Calculated properties

compound; space group; case; functional; remark; result
OH⁻-induced splitting of the Si–N bond of the water-solvated silicon nitride cluster Si(OH)3-NHSiH3; -; explicit solvation by 6 further H2O, 1 mol dm⁻³ etchant, by an associative mechanism; LC-ωPBE-D3(BJ)/SMD//B3LYP-D4; this method missed its lab check; "Gibbs free energy of the reactant complex relative to the separated reactants at 25 °C -18.3 kJ mol⁻¹; ΔG_TS1 vs. isolated reactants (Si–O bond making plus 2 H transfers, T = 25 °C) 44.2 kJ mol⁻¹; ΔG of the first intermediate (adduct) vs. separated reactants at 25 °C 19.3 kJ mol⁻¹; ΔG(TS2, 2 H transfers) vs. separated reactants at 25 °C 36.4 kJ mol⁻¹; relative Gibbs energy of the adduct INT2 (25 °C, separated reactants as zero) 13.6 kJ mol⁻¹; Gibbs energy ΔG of the post-reactive complex relative to the reactants at infinite separation (25 °C) -45.9 kJ mol⁻¹"
gas-phase oxidative addition Ir(hfac)(CO) + N2H4 → Ir(hfac)(NH2)2(CO); -; hfac: hexafluoroacetylacetonate; ωB97X-D3(BJ); -; "nitrogen–nitrogen distance for the ruptured bond in the reaction product 3.45 Å; MBO(N···N) in the product, broken bond 0.08; d(Ir-N), shorter new bond, product 1.90 Å; Ir-N Mayer bond order of the shorter new bond in the product 1.23; length of the longer newly formed Ir–N bond in the product 2.01 Å; Mayer BO of the longer new Ir-N bond in the product 0.94"
Cu substituting for Ni at the coincidence interface of NiAl(110) with N-terminated wurtzite AlN(000-1); -; interfacial solute density of one atom per 0.93 nm², 8:11 surface cells in coincidence at 12.4°, AlN side strained by 3.7% and -2.7%; r2SCAN; "not checked against measurements; an idealized interface, with no sites tried inside the AlN; the conductor would break within itself first"; EFS^seg, bulk NiAl substitutional site to NiAl fracture surface (negative if bound) -0.64 eV
zinc-blende gallium(III) arsenide; No. 216; V_Ga-Se_As pair, charge -1, spin 1/2, about Cs symmetry, nucleus: As with 3 Ga at 2.43 to 2.47 Å, with the most spin, mean of 2 alike; DD-PBE0 on HSE06 geometries; "probably depends on the cell's size; the isotropic part lacks core polarization"; "isotropic hyperfine coupling to arsenic-75 310 MHz; axial component T of the As-75 hyperfine tensor (A∥ = a_iso + 2T) 75.1 MHz"
bare monoclinic HfO2(-111); -; "surface Hf atom (bonded to 6 O, and to Cl of the adsorbate; 1.3 Å below the adsorbate-free surface's top heavy atom; one of 3 alike) beside reacted SOCl2 (split into ClOS (on Hf and O) and Cl (on Hf)), coverage 0.76 per nm²"; PBEsol ΔSCF on r²SCAN+rVV10 geometries; "its lab check passed, but had no case like this; its calibration, in a metal, may not carry over; other products may be lower; less sure for a transition metal in a compound"; Hf 4f7/2 BE (vs. E_vac of the adsorbate-free surface, one-point calibration to experiment) 21.35 eV
dissociation of adsorbed NH2 into NH* and H* on Si-terminated Mo5Si3(110); -; -; harmonic transition-state theory on optB88-vdW//rev-vdW-DF2; the same calculation in rev-vdW-DF2 missed its lab check on barriers; "base-10 logarithm of the forward reaction rate constant in s⁻¹ at 200 °C -0.3; base-10 logarithm of the forward reaction rate constant in s⁻¹ at 300 °C 2.0; base-10 logarithm of the forward reaction rate constant in s⁻¹ at 400 °C 3.7; common logarithm of the rate constant of the back reaction in s⁻¹ per site, at 300 °C and unit coverages -0.6"
TiN(111)/o-Hf0.5Zr0.5O2/TiN(111) capacitor with 5.6 excess O atoms/nm²; -; "Ti atom (bonded to 4 N at 2.08 to 2.12 Å and 2 O at 2.17 to 2.41 Å; bonded to the added N; in the electrode's outer plane that the polarization points away from) at N on O's site (1.3 Å outside the electrode's outer plane that the polarization points away from) in a stack"; PBEsol ΔSCF on r²SCAN geometries; "atoms' shifts narrowly missed their lab check; one small model of the interface; the oxide has a head-to-head domain wall"; "Fermi-level-referenced Ti 2p3/2 binding energy (calibrated with one measured line) 455.49 eV; Ti 2p XPS chemical shift from the mean line of the electrode interior in the defect-free stack -0.10 eV; initial-state part of ΔEB(Ti 2p) w.r.t. the mean EB of interior electrode sites with the defect absent 0.05 eV; Ti 2p CLS, final-state part (ref. electrode interior mean, no defect) -0.15 eV"
near-interface oxygen interstitial in SiO2/4H-SiC(11-20); -; 1.7 Å into the 4H-SiC from interface 2, bonded to 3 Si at charge +2, bonded to 1 C + 1 Si at charge -2, Fermi level at the VBM of 4H-SiC, against O2 molecules; r2SCAN; "one site in one model; includes a wider rearrangement of the stack; the defect moves or rebonds away from this site; not converged with the cell's size; not checked against measurements"; ΔHf (q = +2) -2.72 eV
reaction HfNCl* + H* → HfN* + HCl* on Hf/N-terminated HfN(100); -; -; RPBE//rev-vdW-DF2; "freeing the products takes more than this barrier; the path's real top is probably higher; only an estimate, as no saddle converged; a reactant or product has no intact minimum"; energy barrier measured from the isolated adsorbed reactants 2.90 eV
ZrSSe (Se/Zr/S, bottom to top) atop monolayer SnSe2, AbC CaB stacking; -; stacking sequence read from the bottom up, capital letters denote anions, lattice-matched by strain; optB86b-vdW; not checked against measurements; electrostatic potential step Δφ across the slab (vacuum above minus below) -67.9 mV
the reaction TiBr2* + H* → TiBr* + HBr* on Si/Ti-terminated C54-TiSi2(131) (axes a < b < c); -; -; r²SCAN+rVV10//rev-vdW-DF2; "the same calculation in rev-vdW-DF2 missed its lab check; no saddle, and the path may rise further"; peak energy of the proposed reaction pathway with respect to the separately adsorbed reactants 2.75 eV
Mo(110)-(2×1)-O with O in threefold hollows at half-monolayer coverage; -; "band of the in-plane vibration of H bonded to three Mo (mixed with the up-and-down vibration of H bonded to three Mo; the higher in wavenumber of 2 such; one mode per cell) at the reacting site after the step N2H4 → NHNH2* + H* (N2H4 dissociates at a bond to H), cell area 1.1 nm²"; PBEsol; "such values missed their lab check in r2SCAN+rVV10; the product may have lower forms"; harmonic vibrational frequency 906 cm^-1